Simulation summary

r2SCAN+rVV10 gives the band of the bend of OH bonded to Ga (2 modes per cell) at the reacting site before the step Ga-O-H* + HfCl4 → Ga-O-HfCl3* + HCl (earlier: GaMe3 binds at O-H and loses Me as CH4, then H2O replaces the grafted group's Me with OH, releasing CH4 (twice)) on α-cristobalite SiO2(101) with 4.9 single silanols per nm² (1.6 nm² cell) (remark: such values missed their lab check in r2SCAN+rVV10) a harmonic wavenumber of the band's lowest mode of 879 cm-1, a harmonic wavenumber of the band's highest mode of 891 cm-1, a harmonic wavenumber (as seen by a field normal to the surface) of 879 cm-1 and a harmonic wavenumber (as seen by a field parallel to the surface) of 887 cm-1.
r2SCAN+rVV10 gives the band of the O-H stretch of weakly hydrogen-bonded OH bonded to two Al and Hf (2 modes per cell) at the reacting site before the step O-H* + (O)2HfCl2* → (O)3HfCl* + HCl (earlier: HfCl4 binds at O-H and loses Cl as HCl, then the grafted group loses Cl as HCl to another O-H) on OH-terminated α-Al2O3(0001) with 15.3 bridging OH nm⁻² (A_cell = 1.4 nm²) (remark: such values missed their lab check in r2SCAN+rVV10) a harmonic wavenumber of the band's lowest mode of 3657 cm-1, a harmonic wavenumber of the band's highest mode of 3677 cm-1, a harmonic wavenumber (as seen by a field normal to the surface) of 3657 cm-1 and a harmonic wavenumber (as seen by a field parallel to the surface) of 3677 cm-1.
r2SCAN+rVV10 gives the band of the wag of NH2 bonded to Si (mixed with the motion of the slab's own bonds; 6 modes per cell) at the reacting site before the step N-H* + HfCl4 → N-HfCl3* + HCl on β-Si3N4(10-10) functionalized with NH2 at 4.5/nm² and NH at 4.5/nm² (A_cell = 1.3 nm²) (remark: such values missed their lab check in r2SCAN+rVV10; less sure, as it couples to atoms that were held) a harmonic wavenumber of the band's lowest mode of 697 cm-1 and a harmonic wavenumber of the band's highest mode of 731 cm-1.
r2SCAN+rVV10 predicts that the band of the C-H stretch of CH bonded to two C (2 modes per cell) at the reacting site after the step aniline → NHPh* + H* (aniline dissociates at a bond to H) on pristine Co(0001) slab (A_cell = 0.8 nm²) (remark: such values missed their lab check in r2SCAN+rVV10; the product may have lower forms) has a harmonic wavenumber of the band's lowest mode of 3056 cm-1 and a harmonic wavenumber of the band's highest mode of 3082 cm-1.
r2SCAN+rVV10 gives the band of the bend of CH bonded to two C and Ru (mixed with the C-C stretch of CH bonded to two C and Ru; the highest in wavenumber of 5 such; 3 modes per cell) at the reacting site after the step RuCp2 → C10H9Ru* + H* (RuCp2 dissociates at a C-H bond of a ring) on Ru(0001) surface with a (2×2) overlayer of O in hcp hollows at 0.25 ML coverage (A_cell = 1.0 nm²) (remark: such values missed their lab check in r2SCAN+rVV10; the product may have lower forms) a harmonic wavenumber of the band's lowest mode of 1409 cm-1 and a harmonic wavenumber of the band's highest mode of 1435 cm-1.
r2SCAN+rVV10 gives the band of the bend of NH bonded to three Al (the 4th highest in wavenumber of 4 such; 2 modes per cell) at the reacting site before the step N-H* + N-Hf(NH2)3* → (N)2Hf(NH2)2* + NH3 (earlier: HfCl4 binds at N-H and loses Cl as HCl, then NH3 replaces the grafted group's Cl with NH2, releasing HCl (three times)) on AlN(10-10), with one NH2 on each top Al and one H on each top N (0.9 nm² cell) a harmonic wavenumber of the band's lowest mode of 883 cm-1 and a harmonic wavenumber of the band's highest mode of 890 cm-1.
r2SCAN+rVV10 predicts that the band of the bend of GeH bonded to three Si (2 modes per cell) at the reacting site after the step O-H* + HfCl4 → O-HfCl3* + HCl on Si0.5Ge0.5(100) bearing OH at the Si end and H at the Ge end of each dimer, zigzagging along the dimer row (A_cell = 1.2 nm²) (remark: one random arrangement of the alloy; the product may have lower forms) has a harmonic wavenumber of the band's lowest mode of 553 cm-1 and a harmonic wavenumber of the band's highest mode of 564 cm-1.
r2SCAN+rVV10 predicts that the band of the symmetric Ta-C stretch of CH bonded to two C and two Ta (the lower in wavenumber of 2 such; 2 modes per cell) at the reacting site after the step RuCp2 → Ru(C5H5)* + C5H5* on bare Ta(110) (1.2 nm² cell) (remark: such values missed their lab check in r2SCAN+rVV10; the product may have lower forms) has a harmonic wavenumber of the band's lowest mode of 315 cm-1 and a harmonic wavenumber of the band's highest mode of 347 cm-1.
r2SCAN+rVV10 predicts that the band of the bend of SiH bonded to three Si (8 modes per cell) at the reacting site after the step Si-H* + MoOCl4 → Si-MoOCl3* + HCl on Si(100)-(2×1), with one H on each dimer atom (1.2 nm² cell) (remark: the product may have lower forms) has a harmonic wavenumber of the band's lowest mode of 598 cm-1 and a harmonic wavenumber of the band's highest mode of 653 cm-1.
r2SCAN+rVV10 predicts that the band of the antisymmetric deformation of CH3 bonded to N (mixed with the umbrella of CH3 bonded to N; 12 modes per cell) at the reacting site after the step C-H* + Hf(NMe2)4 → C-Hf(NMe2)3* + HNMe2 on diamond(111) with each topmost C atom bonded to one H atom (A_cell = 0.9 nm²) (remark: the product may have lower forms) has a harmonic wavenumber of the band's lowest mode of 1451 cm-1, a harmonic wavenumber of the band's highest mode of 1502 cm-1, a harmonic wavenumber (as seen by a field normal to the surface) of 1466 cm-1 and a harmonic wavenumber (as seen by a field parallel to the surface) of 1475 cm-1.
r2SCAN+rVV10 gives the band of the antisymmetric deformation of CH3 bonded to Si (mixed with the antisymmetric deformation of CH3 bonded to N; 7 modes per cell) at the reacting site after the step SiMe3(NMe2) → SiMe3* + NMe2* on bare (110) surface of InAs (A_cell = 1.6 nm²) (remark: the product may have lower forms) a harmonic wavenumber of the band's lowest mode of 1419 cm-1 and a harmonic wavenumber of the band's highest mode of 1451 cm-1.
r2SCAN+rVV10 predicts that the band of the umbrella of CH3 bonded to C (2 modes per cell) at the reacting site after the step ZnEt2 → ZnEt* + Et* on bare Ir(111) (1.0 nm² cell) (remark: such values missed their lab check in r2SCAN+rVV10; noisy force constants; the product may have lower forms) has a harmonic wavenumber of the band's lowest mode of 1370 cm-1 and a harmonic wavenumber of the band's highest mode of 1389 cm-1.